DFT results

When HCOOH/C54-TiSi2(001), clean surface (molecular adsorption, coverage 0.64 nm⁻²) is calculated with optB88-vdW (remark: the thin slab distorts; the surface is metastable, as it has a lower form), the shortest adsorbate–surface O–Ti distance is 2.20 Å. When EtCOOH adsorbed on TiN(111), with a full layer of O in the places of the next N (coverage 1.08 per nm², intact) is calculated with r2SCAN+rVV10 (remark: an idealized termination; at best metastable, as a reacted form is lower in r2SCAN+rVV10; a bond of the surface opens), the shortest adsorbate–surface O–Ti distance is 1.99 Å, the shortest H-bond length, O-H···O, measured from the adsorbate's H to the acceptor O is 1.60 Å, the largest Δd(C-O) on adsorption is -0.068 Å, the largest Δd(O-H) on adsorption is 0.049 Å and the maximum change in C–C bond length upon adsorption is -0.011 Å.